1. Ga$_2$O$_3$ in the amorphous state, O atom (bonded to 3 Ga; 3.56 Å from the defect) at interstitial H (charge +1; as a hydroxyl; nearest metals Ga at 2.4 Å, Ga at 2.4 Å, Ga at 2.6 Å, Ga at 2.7 Å and Ga at 3.4 Å): LAK on r²SCAN geometries (remark: such values missed their lab check; a learned potential made the glass) quadrupole coupling C_Q of ¹⁷O -5.03 MHz
2. the aqueous cleavage of the Zr-N bond of Zr(OH)3-NHZr(OH)3 (a cluster model of the oxidised surface of a nitride of Zr) by HF2⁻, 3 further explicit waters, etchant at 1 mol/L, a path on which the metal first binds the new group: ωB97M-V/SMD//B3LYP-D4 (remark: this method missed its lab check; includes the metal's uptake of water; the metal may hold too few waters; forms with a further bridge, which can be much lower, were left out) Gibbs energy of the reactant complex relative to the separated reactants (25 °C) -134.3 kJ/mol, Gibbs energy of the first transition state relative to the separated reactants (Zr-F forms, 25 °C) -117.1 kJ/mol, Gibbs energy of the first intermediate relative to the separated reactants (with the bond whole and a new group other than water on the metal, 25 °C) -180.6 kJ/mol, Gibbs energy of the second transition state relative to the separated reactants (Zr-F forms, 25 °C) -158.7 kJ/mol, Gibbs energy of the second intermediate relative to the separated reactants (with the bond whole and a new group other than water on the metal, 25 °C) -222.1 kJ/mol, Gibbs energy of the third transition state relative to the separated reactants (Zr-N breaks, 25 °C) -157.1 kJ/mol
3. the reaction Al(CH3)2F* → Al(CH3)F* + CH3* on Al-terminated Ni2Al3(10-11): optB88-vdW//rev-vdW-DF2 (remark: this method puts whole depositions too far uphill) reaction energy (each species adsorbed separately) -0.17 eV
4. Pca2_1 HfO$_2$ (101) slab in vacuum (6 cation layers), polar c axis, OH⁻ groups added to the positive face and H⁺ ions to the negative face, 1 of each per 36 Å² surface cell: one-shot HSE06 on r²SCAN+rVV10 orbitals and geometries (remark: not checked against measurements; the bare film is only metastable) energy change from the bare film (per pair of charges put on the faces, taking up H2O, negative if favorable) -3.089 eV
5. 4H-SiC, $\mathrm{Ti_{Si}}$–$\mathrm{Mg_{Si}}$ complex, 4H polytype, charge -2, C1 symmetry, local vibrational mode: the 3rd highest of 5, mostly of atoms other than the defect's Mg, in a phonon gap: RPBE at r²SCAN's lattice (remark: its lab check passed, but had no case like this) harmonic wavenumber 695 cm-1
6. SrF$_2$(111), reaction Sr* + 2 F* + Ga(NMe2)3(g) → Sr vacancy + SrF(NMe2)(g) + GaF(NMe2)2(g) at a top Sr atom (originally bonded to 7 F), 1.29 nm² supercell: RPBE//r²SCAN+rVV10 (remark: r2SCAN+rVV10 missed its lab check on which materials etch) overall reaction energy per atom removed 5.83 eV
7. h-BN in P63/mmc, Mg on B's site next to O on N's site, at the measured lattice, charge +1, spin 1/2, about Cs symmetry, nucleus: Mg with 1 O at 1.95 Å and 3 N at 1.95 to 2.12 Å, part of the defect, 1.95 Å from the atom with the most spin: DD-PBE0 on HSE06 geometries quadrupole coupling eQVzz/h of ²⁵Mg -11.7 MHz, net spin on the atom (in its Voronoi cell) -0.001 electrons
8. cleavage of the Si-N bond in Si(OH)$_2$F-NHSiH$_3$ (Si3N4 cluster model) by aqueous F⁻ in the presence of NH$_4$⁺, 1 M pre-complexed etchant, +3 explicit H2O, associative route: ωB97M-V/SMD//B3LYP-D4 (remark: this method missed its lab check) electronic energy of the reactant complex relative to the separated reactants -55.8 kJ/mol, electronic energy of the first transition state relative to the separated reactants (Si-F forms) -44.0 kJ/mol, electronic energy of the first intermediate relative to the separated reactants (adduct) -73.8 kJ/mol, electronic energy of the second transition state relative to the separated reactants (H transfer) -33.9 kJ/mol, electronic energy of the second intermediate relative to the separated reactants (adduct) -55.7 kJ/mol, electronic energy of the third transition state relative to the separated reactants (Si-N breaks and H transfer) -42.4 kJ/mol
9. t-HfO$_2$ (P42/nmc) doped with N and F at 3.12% and 3.12% of the anion positions, respectively, unstrained Hf$_{32}$O$_{60}$N$_2$F$_2$ supercell: r²SCAN+rVV10 (remark: this method missed its lab check; the tetragonal cell is distorted, and is tetragonal only on average) energy relative to the polar Pca21 phase 67.1 meV per formula unit
10. gaseous RuO2(OH)2, name: dihydroxodioxoruthenium: G0W0@ωB97X-D3(BJ)//ωB97X-D3(BJ) (remark: not checked against measurements) binding energy of occupied level 13 (counted from the highest, with levels of like energy grouped) 29.3 eV, binding energy of occupied level 14 (counted from the highest, with levels of like energy grouped) 29.9 eV, binding energy of occupied level 15 (counted from the highest, with levels of like energy grouped) 31.1 eV
11. a-ZrO$_2$/a-Al$_2$O$_3$ interface with a nearby oxygen vacancy, a-Al$_2$O$_3$ side, 5.2 Å from interface 1, site with 3 Al nearest neighbors: r²SCAN (remark: one site in one model; a nearby site is lower; a lower state of another sort isn't counted; a lower structure may be missing; the same calculation in HSE06 missed its lab check) effective correlation energy U (charge +1) -0.17 eV
12. amorphous In-Zn oxide (In:Zn = 1:3), Zn atom (with a share of the trapped electrons; neighbours O at 2.01, 2.02 and 2.05 Å; nearest metal In at 2.70 Å; 1.18 Å from the defect) at an O vacancy (charge 0; the missing O was bonded to 2 In and 1 Zn; nearest metals Zn at 1.2 Å, In at 1.9 Å, In at 2.1 Å, Zn at 3.2 Å and Zn at 3.4 Å): LAK ΔSCF on r²SCAN geometries (remark: not checked against measurements; a learned potential made the glass) core-level Zn 2p binding-energy shift (relative to its element's mean in the defect-free film) 0.52 eV
13. α-quartz SiO2 in P3221, C on O's site next to F on O's site, net spin 0 μB at charge +3 and 1 μB at charge +2: HISS (remark: one charge is never the lowest (negative U); the pair isn't bound at some charges; an unsure charge correction; such values missed their lab check) vertical emission energy if radiative (electron capture at charge +3) 5.59 eV, vertical photoionization energy (electron release from charge +2) 8.96 eV, vertical photoionization energy (hole release from charge +3) 3.38 eV
14. polar orthorhombic (Pca21) Hf0.5Zr0.5O2 with Er on 6.25% of the cation sites and compensating vacancies on 1.56% of the O sites, (111) film at 0% biaxial strain, one quasi-random Hf15Zr15Er2O63 cell, uniform polarization reversal with the polar and spacer layers swapping roles: r²SCAN+rVV10 (remark: 4f levels left out) volume per cation site (at the transition state) 33.75 Å³, calculated band gap (at the transition state) 4.11 eV
15. ordered AlSb$_{0.125}$As$_{0.875}$ in #216, point defect $\mathrm{C_{Al}}$, ordered alloy, 16e site, first shell of 3 As and 1 Sb atoms, mean neighbour distance 2.49 Å: r²SCAN with HSE06 band edges (remark: such peaks were too low in GaN; this method missed its lab check on levels) emission peak if radiative (hole capture at charge 0) 1.04 eV
16. amorphous indium gallium zinc oxide with an atomic ratio of In:Ga:Zn = 4:1:1, O atom (bonded to 2 In, 1 Ga and 1 Zn at 1.91 to 2.21 Å), undefected host, quenched structure no. 5: LAK on r²SCAN geometries (remark: such values missed their lab check; a learned potential made the glass) quadrupole coupling C_Q of ¹⁷O -0.84 MHz
17. otherwise clean Si(001)-2×1, reaction CH2* → CH* + H* (decomposition of an adsorbed fragment; the group's H moves to a surface Si atom that is two bonds from its site) bridging the two atoms of one dimer (Si and Si), 2.36 nm² cell: HSE06-D3(BJ)//r²SCAN+rVV10 (remark: r2SCAN+rVV10 missed its lab check on barriers) reverse barrier 1.59 eV
18. beta-Si3N4 in P63/m, B on Si's site next to Hf on Si's site, charge 0, spin 1/2, about Cs symmetry, nucleus: N with 1 B at 1.56 Å and 2 Si at 1.73 to 1.74 Å, 2.5 Å from the atom with the most spin, mean of 2 alike: r²SCAN on HSE06 geometries (remark: in a test radical the isotropic part was over 25% off the all-electron value) isotropic ¹⁴N hyperfine coupling a 5.43 MHz, axial ¹⁴N hyperfine coupling b (A∥ = a + 2b) 3.07 MHz
19. H occupying interstitial sites beneath the TiN(100) surface, 1.4 H/nm², most stable site at a depth of 2.15–4.3 Å: rev-vdW-DF2 height of H above the clean surface's top atoms -3.19 Å, distance from H to the nearest Ti 1.78 Å, distance from H to the nearest N 1.95 Å, Bader charge of H -0.32 e
20. PtAl$_2$ intermetallic in #225, point defect $\mathrm{Cu_{Pt}}$: PBEsol on r²SCAN geometries (remark: not checked against measurements) solution energy (against bulk Cu and bulk Pt) 2.04 eV
21. reaction of adsorbed cyclopentadienyl to give adsorbed CHCHCHCHCH on the (100) surface of rhodium: r²SCAN+rVV10//rev-vdW-DF2 (remark: not checked against measurements) reaction energy (each species adsorbed separately) 0.43 eV
22. α-quartz GeO$_2$ in #152, $\mathrm{N_{O}}$–$\mathrm{N_{O}}$ complex, charge +1, C1 symmetry, local vibrational mode: the highest of 5, mainly a stretch of N-N: r²SCAN (remark: its lab check passed, but had no case like this) isotope shift of the harmonic wavenumber (¹⁵N in place of ¹⁴N at both of the defect's N) -38.7 cm-1
23. heavily doped Ge (Fd-3m) with S substituting for 0.781% of the host atoms (3.4×10²⁰ cm⁻³), periodic neutral impurities, r2SCAN lattice of the undoped host, spin-orbit coupling neglected, conduction band minimum taken at the L point: HSE06 on r²SCAN geometries (remark: not checked against measurements; the band edge that is followed isn't the host's outermost in this method) calculated band gap of the undoped host 0.736 eV
24. ordered Mg$_{0.125}$Zn$_{0.875}$Se in #216, point defect $\mathrm{As_{i}}$, chemically ordered alloy, growth conditions giving the lowest formation energy, Δμ(As) = 0 eV with respect to elemental As: r²SCAN with HSE06 band edges (remark: a lower state may be missing; the guest may have taken a host atom's site; an unsure finite-size correction; not checked against measurements) formation energy with Fermi level at valence band top (charge +3) 1.24 eV